Computed values

- Ti3Bi in C2/c: PBEsol N(E) within ~0.4 eV of EF 1.067 states/eV per atom
- HfSnO4, (001)-oriented film, film thickness ~10 Å, plane indexed on the ordered lattice, S replacing the outermost O atoms: PBEsol average nearest-neighbour interatomic distance 2.110 Å, separation of the outermost nuclei along the surface normal 10.76 Å, shortest interatomic distance between a substituted site and the remainder of the film 2.427 Å